| Compound | Case | Theory | Remark | lg θeq for molecular adsorption at 250 °C, with no reactions considered |
|---|---|---|---|---|
| OH-terminated amorphous SiO2 (4.1 OH nm⁻²) | (tert-butylimido)tris(dimethylamido)tantalum adsorbed, A = 1.45 nm², P = 10 Pa | transition-state theory on HSE06-D3(BJ)//r2SCAN+rVV10 | not checked against measurements; one patch of a glass that a learned potential made; the slab has a lower form | -2.2 |
| clean W(110) | H2O adsorbed on a full inhibitor layer of butanethiol (bound by BuSH → C4H9* + S* + ½ H2; 2.7 per nm²), A = 1.48 nm², P = 10 Pa | transition-state theory on optB88-vdW//r2SCAN+rVV10 | r2SCAN+rVV10 missed its lab check on layers' densities and losses; includes a rearrangement of the surface | -7.1 |
| bare TiN(100) | HfCl4 adsorbed on a full inhibitor layer of 3-hexyne (bound by hexyne → C6H9* + ½ H2; 2.8 per nm²), 1.78 nm² cell, gas at 10 Pa | transition-state theory on r2SCAN+rVV10 | not checked against measurements; its electronic state is in doubt; with estimated vibrations | -9.1 |
| OH-terminated amorphous Al2O3 (7.2 OH nm⁻²) | Mo(CO)6 adsorbed on a full inhibitor layer of aniline (bound by aniline + OH* → C6H6N* + H2O; 4.5 per nm²), A = 1.11 nm², P = 10 Pa | transition-state theory on ωB97M-V//r2SCAN+rVV10 | not checked against measurements; one patch of a glass that a learned potential made; the slab has a lower form; with estimated vibrations | -9.5 |
| clean Ru(0001) | bis(acetylacetonato)dicarbonylruthenium adsorbed on a full inhibitor layer of aniline (bound by aniline → C6H6N* + ½ H2; 1.9 per nm²), A = 1.57 nm², P = 10 Pa | transition-state theory on r2SCAN+rVV10 | not checked against measurements; with estimated vibrations | 0.0 |
| native copper oxide modeled as Cu2O(100) with 5.6 bridging OH nm⁻² | bis(ethylcyclopentadienyl)ruthenium adsorbed on a full inhibitor layer of ethanol (bound by EtOH + OH* → C2H5O* + H2O; 5.6 per nm²), A = 1.43 nm², P = 10 Pa | transition-state theory on r2SCAN+rVV10 | not checked against measurements; with estimated vibrations | -9.8 |
| amorphous Si3N4 with surface densities of 4.3 NH2 and 4.3 NH per nm² | H2 adsorbed on a full inhibitor layer of hexafluoroacetylacetone (enol) (bound by Hhfac + NH2* → C5HO2F6* + NH3; 1.7 per nm²), A = 1.16 nm², P = 10 Pa | transition-state theory on r2SCAN+rVV10 | this method missed its lab check on layers' densities and losses; one patch of a glass that a learned potential made; the slab has a lower form | -7.1 |
| bare Cu(111) | tricarbonyl(2,3-dimethylbutadiene)ruthenium adsorbed on a full inhibitor layer of butanethiol (bound by BuSH → C4H9S* + ½ H2; 6.1 per nm²), less one molecule per cell,, 1.48 nm² cell, gas at 10 Pa | transition-state theory on optB88-vdW//r2SCAN+rVV10 | not checked against measurements; with estimated vibrations | -7.6 |
| p(2×2) asymmetric-dimer structure of clean Ge(100) | PCl3 adsorbed, A = 1.28 nm², P = 10 Pa | transition-state theory on rev-vdW-DF2//r2SCAN+rVV10 | this method missed its lab check on desorption | -6.6 |
| OH-terminated amorphous HfO2 (6.7 OH nm⁻²) | methoxo(methyl)bis(methylcyclopentadienyl)hafnium adsorbed on a full inhibitor layer of aniline (bound by aniline + OH* → C6H6N* + H2O; 4.2 per nm²), A = 1.19 nm², P = 10 Pa | transition-state theory on r2SCAN+rVV10 | not checked against measurements; one patch of a glass that a learned potential made; with estimated vibrations | -8.0 |
| clean Mo(110) | Mo(C6H6)2 adsorbed on a full inhibitor layer of (dimethylamino)trimethylsilane (bound by SiMe3(NMe2) → SiC5H14N* + ½ H2; 2.0 per nm²), less one molecule per cell,, A = 1.54 nm², P = 10 Pa | transition-state theory on r2SCAN+rVV10 | not checked against measurements; a structure isn't fully relaxed; with estimated vibrations | 0.0 |
| amorphous TiO2 with 4.1 OH per nm² | methoxo(methyl)bis(methylcyclopentadienyl)hafnium adsorbed, 1.46 nm² cell, gas at 10 Pa | transition-state theory on rev-vdW-DF2//r2SCAN+rVV10 | not checked against measurements; one patch of a glass that a learned potential made | -6.6 |